{"compound": "Nb6BiSb", "space_group": "Pm-3", "method": "r²SCAN", "total magnetic moment per atom [μ_B/atom]": 0.00}
{"compound": "Ba2HfIrO6", "space_group": "P-3m1", "method": "r²SCAN", "remark": "the magnetic order is undecided", "total magnetic moment per atom [μ_B/atom]": 0.05}
{"compound": "InZn₂AgSe₄", "space_group": "P3m1", "method": "r2SCAN+rVV10", "total magnetic moment per atom [μ_B/atom]": 0.00}
{"compound": "BaSn2Sb2", "space_group": "Pnma", "method": "r2SCAN+rVV10", "total magnetic moment per atom [μ_B/atom]": 0.00}
{"compound": "WNbGaO₆", "space_group": "P4̄2₁m", "method": "r²SCAN", "total magnetic moment per atom [μ_B/atom]": 0.00}
{"compound": "Zn₄Ta₂N", "space_group": "P3", "method": "r²SCAN", "total magnetic moment per atom [μ_B/atom]": 0.00}
{"compound": "Co₆B", "space_group": "Cmcm", "method": "r²SCAN", "total magnetic moment per atom [μ_B/atom]": 1.47}
{"compound": "SnNi₉Hf₂", "space_group": "P4/mmm", "method": "GGA-PBEsol", "total magnetic moment per atom [μ_B/atom]": 0.00}
{"compound": "K₁₄TeSe₂P₄O₁₆", "space_group": "P1", "method": "r²SCAN", "total magnetic moment per atom [μ_B/atom]": 0.00}
{"compound": "VAsO₄F", "space_group": "P2₁2₁2₁", "method": "r2SCAN+U+rVV10", "total magnetic moment per atom [μ_B/atom]": 0.14}
{"compound": "ZrZnBi₂O₆", "space_group": "Pba2", "method": "r2SCAN+rVV10", "total magnetic moment per atom [μ_B/atom]": 0.00}
{"compound": "NaLiMg2P2", "space_group": "F-43m", "method": "r2SCANh", "total magnetic moment per atom [μ_B/atom]": 0.00}
{"compound": "schafarzikite-type CoAs₂O₄", "method": "r2SCAN+U", "total magnetic moment per atom [μ_B/atom]": 0.00}
{"compound": "AlSrSbO₄", "space_group": "Pccn", "method": "r²SCAN", "total magnetic moment per atom [μ_B/atom]": 0.00}
{"compound": "GaInCs₂O₄", "space_group": "I4̄", "method": "r²SCAN", "total magnetic moment per atom [μ_B/atom]": 0.00}
{"compound": "TiCrCuO₄", "space_group": "C2/m", "method": "r2SCAN+U", "total magnetic moment per atom [μ_B/atom]": 0.00}
{"compound": "TaHf₂MnN₅", "space_group": "C2", "method": "r²SCAN", "total magnetic moment per atom [μ_B/atom]": 0.00}
{"compound": "AgCu3S8", "space_group": "C2/m", "method": "r2SCAN+rVV10", "total magnetic moment per atom [μ_B/atom]": 0.00}
{"compound": "TiCa₂F₆", "space_group": "Pmmn", "method": "r2SCAN+U", "total magnetic moment per atom [μ_B/atom]": 0.00}
{"compound": "ReAg₂Cl₆", "space_group": "R3̄", "method": "r2SCAN+rVV10", "total magnetic moment per atom [μ_B/atom]": 0.00}
{"compound": "VTaS₆", "space_group": "P1̄", "method": "r²SCAN", "total magnetic moment per atom [μ_B/atom]": 0.00}
{"compound": "La6BiO12", "space_group": "R-3", "method": "r²SCAN", "total magnetic moment per atom [μ_B/atom]": 0.05}
{"compound": "AuSb₄P₅", "space_group": "P1̄", "method": "r2SCAN+rVV10", "total magnetic moment per atom [μ_B/atom]": 0.00}
{"compound": "Ga₂Sr₂Te₅", "space_group": "Pbca", "method": "r²SCAN", "total magnetic moment per atom [μ_B/atom]": 0.00}